DFT results

We ran HSE06 on a neutral N interstitial (N_i) in Ag4Cu (C2/m) (30-atom simulation cell, Cu-rich chemical potentials) (remark: doubtful: it includes the strain energy of another functional's geometry) and found that its formation energy is 3.09 eV.

We ran SOGGA on In replacing Si (InSi) in CdSiAs2 (cadmium silicon arsenide) (P-4m2) (on 1 of 8 sublattice sites) and found that its density of states within about 0.4 eV of the Fermi level is 0.252 states/eV per atom.

When Ag2Cu4Al (R3m) is calculated with PBEsol, the density of states within about 0.2 eV of the Fermi level is 0.303 states/eV per atom.

When Ga5As3Se3 (Pmm2) is calculated with PET-OMAD-S (machine-learned potential), the formation energy is -0.42 eV per atom.

We ran r2SCAN on a neutral In interstitial in In3PAs2 (Cm) (36-atom cell) and found that its largest shift of a host atom is 0.224 Å.

We ran r2SCAN+D3(BJ) on a freestanding sheet of ordered W0.5Mo0.5SSe (C2/m) (1 monolayer) and found that its formation energy is -0.76 eV per atom.

We ran r2SCAN on W substituting for Ta in TaCo3 (I4/mmm) (1 in 8) and found that its lattice constant a is 3.614 Å, its lattice constant c is 7.357 Å, its mean distance from the doped site to its 12 nearest neighbours is 2.540 Å and its change in volume per atom is -0.706 %.

We ran GAM on P replacing S (PS) in ordered In0.5Ga0.5S0.5Se0.5 (C2/m) (on 1 of 6 sublattice sites) (remark: doubtful: it includes the strain energy of another functional's geometry) and found that its substitution energy is 1.87 eV.

We ran PET-MAD-S 1.6 (machine-learned potential) on the (11-20) surface of ZrNb2MoN4 (P3m1) (4.5 Å film) and found that its surface energy is 2.26 J/m².

We ran sX-LDA on a (110)-oriented surface of Pb3S2Br2 (C2/m) (thickness t = 8.0 Å) and found that its calculated smallest direct gap is 2.547 eV.

When a (11-20)-oriented surface of ULa2O6 (P-3m1) (thickness t = 5.9 Å) is calculated with SevenNet-0 (machine-learned potential), the surface energy is 0.54 J/m².

We ran r2SCAN on Ge replacing C (GeC) (site 2 of 2) in Ti4C3O (Cmmm) (on 1 of 12 sublattice sites) and found that its density of states within about 0.4 eV of the Fermi level is 0.337 states/eV per atom.

We ran r2SCAN+SOC on Hf replacing Ta (HfTa) (10-fold site) in Ta2Ni3 (P4/nmm) (on 1 of 16 sublattice sites) and found that its density of states within about 0.4 eV of the Fermi level is 0.457 states/eV per atom.

We ran PBEsol on a (010) film of YAlO3 (about 11 Å thick (on the ordered crystal's own axes), with Se for the outermost O) and found that its electron affinity is 4.55 eV.

When Sb replacing S (SbS) in RhSnS (P-1) (on 1 of 12 sublattice sites) is calculated with HSE06, the calculated widest gap near the Fermi level is 0.245 eV and the calculated gap between filled and empty levels is 0.000 eV.

When the (001) surface of SrLaAu3 (Cmcm) (9.1 Å film) is calculated with WC (remark: doubtful: it includes the strain energy of another functional's geometry), the surface energy is 1.16 J/m².

We ran HSE12 on the (010) surface of MgPb2SnSe4 (C2/m) (10.4 Å film) and found that its electron affinity is 3.90 eV.

We ran r2SCAN on NbW2Mo (Fm-3m) and found that its volume is 16.3 Å³ per atom.

When Se replacing Te (SeTe) (next to 1 Ag, 1 In and 2 Mn) in AgMnInTe3 (P1) (on 1 of 18 sublattice sites) is calculated with r2SCAN, the lattice constant a is 4.522 Å, the lattice constant b is 6.418 Å, the lattice constant c is 7.826 Å, the mean distance from the doped site to its 4 nearest neighbours is 2.613 Å and the change in volume per atom is -1.185 %.

When the (110) surface of SrCaO2 (P4/mmm) (17.4 Å film) is calculated with HSE06, the calculated band gap is 3.67 eV.

We ran HSE12s on AuAg2In (P4/mmm) and found that its density of states within about 0.4 eV of the Fermi level is 0.286 states/eV per atom.

We ran r2SCAN on a (10-10)-oriented surface of Zr3N (R-3c) (thickness t = 8.1 Å) and found that its surface energy is 2.05 J/m².

When a (100)-oriented surface of Cs2TlVSe4 (I-42m) (thickness t = 12.7 Å) is calculated with HISS, the ionization potential is 5.95 eV.

When CsIrS2 (P63/mmc) is calculated with PBEsol, the volume is 21.5 Å³ per atom.